Computed values

Formula & System & Theory & Remark & Thermochemical onset at 0 K [eV] \\
\hline
electron-impact fragmentation of MoBr(CO) gas into the anion MoBr⁻ and the cation CO⁺ & - & PBE0-D3(BJ)//ωB97X-D3(BJ) & not checked against measurements & 14.26 \\
the gas-phase dissociative ionization e⁻ + SiCl2(NHtBu) → SiCl2 + NHtBu⁺ (rearranged) + 2 e⁻ & - & r²SCAN-D4//ωB97X-D3(BJ) & not checked against measurements & 7.68 \\
gas-phase electron-impact dissociative ionization e + Si(SiH3)F → Si(SiH3)⁺ + F + 2e & - & PBE0-D3(BJ)//ωB97X-D3(BJ) & not checked against measurements & 13.54 \\
F⁺ fragment ion production via e⁻ + CoF(CO) → Co(CO) + F⁺ + 2e⁻ in the gas phase & - & r²SCAN-D4//ωB97X-D3(BJ) & not checked against measurements & 23.10 \\
F⁺ fragment ion production via e⁻ + CH3CF3 → CH3CF2 + F⁺ + 2e⁻ in the gas phase & parent molecule: 1,1,1-trifluoroethane & r²SCAN-D4//ωB97X-D3(BJ) & - & 22.80 \\
the gas-phase dissociative electron attachment e⁻ + SiO(OH)2 → Si(OH)2 + O⁻ & - & B2GP-PLYP-D3(BJ)//ωB97X-D3(BJ) & not checked against measurements & 4.35 \\
dissociative attachment process e + SbH2(SiH3) → H + SbH(SiH3)⁻ in the gas phase & - & PBE0-D3(BJ)//ωB97X-D3(BJ) & not checked against measurements & 0.99 \\
the gas-phase dissociative electron attachment e⁻ + Al(SiMe3)Cl2 → AlCl2⁻ + SiMe3 & - & CCSD(T)//ωB97X-D3(BJ) & not checked against measurements & 0.78 \\
the gas-phase dissociative electron attachment e⁻ + NbF5(PH3) → NbF4(PH3) + F⁻ & - & ωB97M-V//ωB97X-D3(BJ) & not checked against measurements & 1.90 \\
gas-phase dissociative ionization e⁻ + CoCl2(OMe2) → CoCl(OMe2)⁺ + Cl + 2 e⁻ & - & r²SCAN-D4//ωB97X-D3(BJ) & not checked against measurements & 10.99 \\
electron-attachment-induced NH3 loss from gas-phase TiF2(NH3) giving TiF2⁻ & - & r²SCAN-D4//ωB97X-D3(BJ) & not checked against measurements & 0.35 \\
dipolar dissociation (DD) channel e⁻ + Si2H3 → H⁻ + [SiHSiH]⁺ + e⁻ (gas phase) & parent molecule: disilenyl radical & ωB97M-V//ωB97X-D3(BJ) & not checked against measurements & 9.29 \\
loss of H⁻ from SnH3I on gas-phase electron attachment to leave neutral SnH2I & - & PBE0-D3(BJ)//ωB97X-D3(BJ) & not checked against measurements & 2.38 \\
gas-phase dissociative electron attachment e⁻ + SiF2(NHMe) → SiF2⁻ + NHMe & - & CCSD(T)//ωB97X-D3(BJ) & not checked against measurements & 2.02 \\
H⁻ loss from gaseous BH3(thf) upon electron attachment to leave BH2(thf) & thf: tetrahydrofuran & B2GP-PLYP-D3(BJ)//ωB97X-D3(BJ) & not checked against measurements & 3.74 \\
dipolar dissociation (DD) channel e⁻ + InH3(C2H4) → H⁻ + [InH2(C2H4)]⁺ + e⁻ (gas phase) & - & CCSD(T)//ωB97X-D3(BJ) & not checked against measurements & 8.41 \\
gas-phase dissociative electron attachment e⁻ + Hf(CF3)(OMe)3 → Hf(CF3)(OMe)2 + OCH3⁻ & - & B2GP-PLYP-D3(BJ)//ωB97X-D3(BJ) & not checked against measurements & 4.04 \\
the gas-phase dissociative electron attachment e⁻ + ZrCpMe → ZrMe⁻ + Cp & - & CCSD(T)//ωB97X-D3(BJ) & not checked against measurements & 3.92 \\
gas-phase ion-pair formation e⁻ + MoCl2(OMe) → MoCl(OMe)⁺ + Cl⁻ + e⁻ & - & ωB97M-V//ωB97X-D3(BJ) & not checked against measurements & 8.09 \\
gas-phase dissociative ionization e⁻ + AlH(NEt2) → Al(NEt2)⁺ + H + 2 e⁻ & - & CCSD(T)//ωB97X-D3(BJ) & not checked against measurements & 9.46 \\
NH2⁻ formation from MgF(NH2) by gas-phase DEA with loss of neutral MgF & - & ωB97M-V//ωB97X-D3(BJ) & not checked against measurements & 2.92 \\
gas-phase dissociative electron attachment e⁻ + C5F10O → (CF3)2CFCO⁻ (as loosely held pieces) + CF3 & parent molecule: perfluoro(3-methyl-2-butanone) & PBE0-D3(BJ)//ωB97X-D3(BJ) & not checked against measurements & 1.02 \\
gas-phase electron-impact dissociative ionization e + CH2Br → CHBr⁺ + H + 2e & - & ωB97M-V//ωB97X-D3(BJ) & not checked against measurements & 13.33 \\
gas-phase dissociative ionization e⁻ + PH2(OiPr) → PH2 + OiPr⁺ (rearranged) + 2 e⁻ & - & CCSD(T)//ωB97X-D3(BJ) & not checked against measurements & 9.10 \\
the gas-phase dissociative electron attachment e⁻ + RuF(OH) → Ru(OH) + F⁻ & - & r²SCAN-D4//ωB97X-D3(BJ) & not checked against measurements & 2.02 \\
gas-phase dissociative ionization e⁻ + AlMe(OEt) → AlMe⁺ + OEt + 2 e⁻ & - & PBE0-D3(BJ)//ωB97X-D3(BJ) & not checked against measurements; a structure keeps a stray imaginary mode & 10.93 \\
dipolar dissociation (DD) channel e⁻ + RuCl(NH2) → Cl⁻ + [Ru(NH2)]⁺ + e⁻ (gas phase) & - & ωB97M-V//ωB97X-D3(BJ) & not checked against measurements & 7.76 \\
gas-phase dissociative ionization e⁻ + WOF4(OMe2) → WOF4 + Me2O⁺ + 2 e⁻ & - & B2GP-PLYP-D3(BJ)//ωB97X-D3(BJ) & not checked against measurements & 10.80 \\
gas-phase electron-impact dissociative ionization e + CHCl2Br → CCl2Br⁺ + H + 2e & - & PBE0-D3(BJ)//ωB97X-D3(BJ) & - & 11.73 \\
gas-phase dissociative ionization e⁻ + Ru(allyl)2(CO)2 → Ru(allyl)(CO)2⁺ + allyl + 2 e⁻ & - & r²SCAN-D4//ωB97X-D3(BJ) & not checked against measurements & 9.55 \\
the gas-phase ion-pair formation e⁻ + SiMe2Cl2 → SiMeCl2⁺ + CH3⁻ + e⁻ & - & ωB97M-V//ωB97X-D3(BJ) & not checked against measurements & 11.14 \\
gas-phase ion-pair formation e⁻ + Zr(SiH3)(OMe)3 → Zr(OMe)3⁺ + SiH3⁻ + e⁻ & - & ωB97M-V//ωB97X-D3(BJ) & not checked against measurements & 7.11 \\